Calculations on CaNi2Pt (space group R-3m) with r2SCAN yield an unsigned on-site spin magnetic moment (Ni, w/ SOC) of 0.52 μB, an unsigned on-site spin magnetic moment (Pt, w/ SOC) of 0.13 μB and a net spin moment μS from a spin-orbit calculation of 0.98 μB per formula unit.
Calculations on monoclinic tristrontium tungstate (space group P2_1/c, No. 14) with r2SCAN yield a C44 of 57.3 GPa, a C55 of 49.1 GPa, a C66 of 61.9 GPa, a C15 of 2.6 GPa, a C25 of -16.4 GPa and a C35 of 18.6 GPa.
Calculations on orthorhombic RaLaAlO4 (space group P2_12_12_1, No. 19) with r2SCAN yield an average Bader charge of Ra of 1.59 e, an average Bader charge of La of 2.17 e, an average Bader charge of Al of 2.53 e and an average Bader charge of O of -1.57 e.
Calculations on monoclinic Am5V2O12 (space group C2/m, No. 12) with r2SCAN+U yield an intraband plasma frequency of 0.58 eV, a root-mean-square Fermi velocity of 0.62 ×10⁵ m/s, a product of resistivity and mean free path of 97.8 ×10⁻¹⁶ Ω m², a lowest Drude plasma frequency of 0.40 eV, a Drude plasma energy (maximum over directions) of 0.75 eV and a ρ0λ along the best axis of 67.2 ×10⁻¹⁶ Ω m².
With r2SCAN+rVV10 shifted to the HSE06 gap, we obtain for cubic TaTl3Po4 (space group I-43m, No. 217) a static refractive index n(0) of 3.37, an electronic dielectric constant of 11.4, an index of refraction n for 589 nm light of 4.68, a threshold energy for direct absorption of 1 per micrometer of 1.87 eV, a calculated absorption onset energy minus bandgap of 0.31 eV and a threshold energy for direct absorption of 10 per micrometer of 2.03 eV.
With r2SCAN, we obtain for orthorhombic Sc3SiC3 (space group Cmcm, No. 63) a minimum silicon–carbon bond distance d_min of 1.85 angstrom and a minimum scandium–carbon bond distance d_min of 2.18 angstrom.
With r2SCAN, we obtain for hexagonal Ta7Fe3B8 (space group P6/mmm, No. 191) a C11 of 505 GPa, a C12 of 136 GPa, a C13 of 188 GPa, a C33 of 498 GPa and a C44 of 256 GPa.
With r2SCAN shifted to the HSE06 gap + SOC, we obtain for rhombohedral silver bismuth selenide (space group R-3m, No. 166) a static refractive index n(0) of 3.25, an electronic dielectric constant of 10.5, an index of refraction n for 589 nm light of 4.37, a long-wavelength birefringence of 0.057, a birefringence at 589 nm of 0.699 and a threshold energy for direct absorption of 1 per micrometer of 1.70 eV.
Calculations on orthorhombic scandium(III) telluride (space group Fdd2, No. 43) with r2SCAN+rVV10 yield an average QTAIM atomic volume of Sc of 12.0 Å^3 and an average QTAIM atomic volume of Te of 43.0 Å^3.
With r2SCAN, we obtain for tetragonal Ir2NiSi (space group I4/mcm, No. 140) an unsigned on-site spin magnetic moment (Ni, w/ SOC) of 0.39 μB and a net spin moment μS from a spin-orbit calculation of 0.51 μB per formula unit.
With r2SCAN+rVV10, we obtain for monoclinic K2TeSe3 (space group P2_1/c, No. 14) a CBM effective mass of 0.98 m_0.
With r2SCAN, we obtain for orthorhombic CeZn2 (space group Imma, No. 74) a CIE L* of 81, a colour parameter a* of 0.00, a CIELAB yellow-blue coordinate b* of 6 and a C* value in CIELAB color space of 6.
Calculations on monoclinic MnNi2Pt6 (space group C2/m, No. 12) with r2SCAN yield a formation enthalpy of -0.3 eV/atom.
Calculations on Ru2Rh4Pd (space group R-3m) with HSE06 yield a calculated band-gap energy of 0.0 eV.
Calculations on rhombohedral Ba3MgUS6 (space group R-3c, No. 167) with r2SCAN+rVV10 yield a minimum magnesium–sulfur bond distance d_min of 2.60 angstrom, a minimum uranium–sulfur bond distance d_min of 2.73 angstrom and a minimum barium–sulfur bond distance d_min of 3.14 angstrom.
Calculations on Na5IO4Cl2 (space group Amm2) with HSE06 yield a calculated minimum direct band gap of 4.66 eV, a calculated SOC-corrected band gap of 4.63 eV and a calculated SOC-corrected minimum direct gap of 4.65 eV.